DFT (r2SCAN) run on wz-AlN:Be,Hf with 8.33% Be and 8.33% Hf as percentages of all cation sites, zero stress, single Al40Be4Hf4N48 SQS, monodomain state (remark: not checked against measurements) finished: piezoelectric tensor element e33 = 1.64 C/m2, piezoelectric tensor element e31 = -0.70 C/m2, piezoelectric tensor element e15 = -0.25 C/m2, e31,f = -1.31 C/m2
r2SCAN+rVV10 run on amorphous SiO2 with 4.1 OH per 100 Å² of surface, RuO4 adsorbed on a full inhibitor layer of trimethoxy(phenyl)silane (bound by SiPh(OMe)3 + H* → SiC8H11O2* + CH4O; 2.1 per nm²), 1.45 nm² periodic slab model (remark: not checked against measurements; one patch of a glass that a learned potential made; the slab has a lower form) finished: molecular adsorption energy (negative if bound) = -0.53 eV
hybrid DFT (HSE06) run on amorphous InGaZnO4 generated with a cooling rate of 270 K/ps, O vacancy (charge +1; the missing O was bonded to 1 In, 1 Ga and 2 Zn; nearest metals Ga at 1.9 Å, In at 2.2 Å, Zn at 2.4 Å, Zn at 2.6 Å and Ga at 3.4 Å) (remark: not checked against measurements; a learned potential made the glass) finished: energy measured from the midpoint of the two neighbouring charge states' energies (never thermodynamically stable if positive) = 0.96 eV
ωB97X-D3(BJ) run on gaseous PO2F⁻, doublet, anion of: fluorodioxophosphorus finished: P Hirshfeld charge = 0.20 e, Hirshfeld charge per O atom = -0.49 e, F Hirshfeld charge = -0.23 e, Hirshfeld ρs(P) = 0.59, spin population (Hirshfeld) of each oxygen atom = 0.17, Hirshfeld ρs(F) = 0.08
LAK run on an O vacancy in a stack of amorphous Al2O3 between Pt(111) electrodes, 2.3 Å from the electrode's outer plane at interface 1, at a site bonded to 2 Al + 1 Pt, 9.9×10¹³ per cm² (remark: one site in one model; only metastable here; run without spin; only its sign was checked against measurements) finished: electron Schottky barrier shift (positive if the effective work function rises) = -0.24 eV
r2SCAN+rVV10 run on (0001)-oriented α-Al2O3 with a hydroxylated surface (15.3 bridging OH sites/nm²), band of the O-H stretch of OH bonded to two Al (the higher in wavenumber of 2 such; 3 modes per cell) at the reacting site before the step O-H* + MoF6 → O-MoF5* + HF, slab model with a cell area of 1.4 nm² (remark: not checked against measurements) finished: infrared intensity per cell for polarization perpendicular to the surface = 38 km/mol
transition-state theory on rev-vdW-DF2//r2SCAN+rVV10 run on amorphous HfO2 with 6.7 OH per 100 Å² of surface, reaction [C6H6N]* + Hf(MeCp)2Me2 → Me* + [C6H6N]Hf(MeCp)2Me (Hf(MeCp)2Me2 = dimethylbis(methylcyclopentadienyl)hafnium) at a full inhibitor layer of aniline (bound by aniline + OH* → C6H6N* + H2O; 4.2 per nm²), at a gas pressure of 10 Pa, in a 1.19 nm² simulation cell (remark: not checked against measurements; a higher saddle may lie on the way; from a constrained structure, not a true saddle; one patch of a glass that a learned potential made; with estimated vibrations) finished: lg(k_rev/s⁻¹), T = 250 °C = -10.2, log10 of the probability of reaction per gas-surface collision at 250 °C = -24.6
rev-vdW-DF2 run on decomposition of adsorbed CH3C(CH2)NC(CH2)N to adsorbed CH3CCH2 and adsorbed CH2C(N)N on Ni/Si-terminated NiSi(111) (remark: this method missed its lab check) finished: activation energy (Ea) relative to the adsorbed reactant state = 1.33 eV
optB88-vdW//rev-vdW-DF2 run on Rh(MeCp) adsorbed on Rh(211) (remark: the same calculation in rev-vdW-DF2 missed its lab check) finished: formation energy relative to Rh(s), CH4(g) and H2(g) = 4.22 eV
transition-state theory on rev-vdW-DF2//r2SCAN+rVV10 run on pristine AlN(10-10), etch step Br2(g) → Br (on 1 Al and 1 N) + Br (on 1 Al) (Br2 breaking its Br-Br bond), lateral cell size: 0.93 nm² (remark: not checked against measurements; a lower path may exist) finished: log base 10 of the per-second reaction rate constant of the adsorbed species at 25 °C = 11.0, log base 10 of the per-second reaction rate constant of the adsorbed species at 250 °C = 11.6, log base 10 of the per-second reaction rate constant of the adsorbed species at 600 °C = 11.9
HSE06 (relaxed in HSE06) run on one added water molecule (whole or as two hydroxyls) in amorphous In-Ga oxide (In:Ga = 2:1), at a site beside a void where it rests at charge 0 as two hydroxyls, with O bonded to Ga at 1.91 Å, In at 2.25 Å, and O bonded to In at 2.09 Å, In at 2.13 Å, Fermi level at the conduction band minimum, against water vapour (remark: a learned potential made the glass; not checked against measurements, and a related check on crystals missed; without dispersion; one site in one model) finished: formation energy in charge state 0 = -0.94 eV
DFT (r2SCAN) run on V_O+H complex in a-GaZnO with Ga:Zn = 5:1, H sitting 1.56 Å from the Ga it is bonded to, first O neighbour of H at 2.53 Å, defect in the +1 charge state (remark: a learned potential made the glass; this method's wavenumbers just missed their lab check) finished: ω_max of H (harmonic) = 1914 cm⁻¹, QB(H) = -0.42 e
RPBE on r2SCAN geometries run on Si(100)-(2×1), with one Cl on each dimer atom, then modified (Cl replaced by F: 3.4 per nm²), recoil ejection of F from the surface, kick along the outward normal to the F atom, which has 1 F-Si bond to the surface and lies 0.42 Å below the highest atom, 1.18 nm² cell at 0 K (remark: the same calculation in r2SCAN missed its lab check on differences between elements' cohesive energies) finished: unrelaxed removal energy of neutral F (all atoms fixed) = 5.52 eV
HSE06 on r2SCAN+rVV10 geometries run on centrosymmetric orthorhombic (Pbcn) HfO2 with La dopants on 6.25% and Mo dopants on 3.12% of the metal sites, cell and ions relaxed to zero stress, single Hf29La2MoO64 SQS cell (remark: not checked against measurements) finished: energy relative to the polar orthorhombic Pca2_1 phase = -0.2 meV per formula unit
scalar-relativistic ωB97M-V run on free pair of neutral manganese and bromine atoms, unrestricted formalism, lowest electronic state obtained (remark: unlike r2SCAN's) finished: net unpaired electron count at an internuclear distance of 0.35 Å = 0.00, net unpaired electron count at an internuclear distance of 0.4 Å = 0.00, net unpaired electron count at an internuclear distance of 2 Å = 4
rev-vdW-DF2 run on CH2NH on Ni-terminated delta-Ni2Si(100) (axes b < a < c) (remark: this method missed its lab check) finished: adsorption energy, with more negative values meaning stronger binding = -1.55 eV, ΔEf (vs. CH4(g), NH3(g), H2(g)) = 0.85 eV